Calculated properties

crystal  case  method  remark  log10(kf/s⁻¹) at 200 °C, per site at unit coverages  log10(kf/s⁻¹) at 300 °C, per site at unit coverages  log10(kf/s⁻¹) at 400 °C, per site at unit coverages
reaction MoOCl4* + Si* → MoOCl3* + SiCl* on Mo(110) precovered with 10.7 Si per nm²  1.12 nm² surface supercell  harmonic transition-state theory on optB88-vdW//rev-vdW-DF2  the same calculation in rev-vdW-DF2 missed its lab check on clean surfaces' barriers; the surface itself rearranges; an adsorbed state may be short-lived; it may split as it lands; a ligand has nearly left the adsorbed molecule; only an estimate, as no saddle converged; may be too fast, as any rise to the separated fragments isn't counted  4.5  5.8  6.8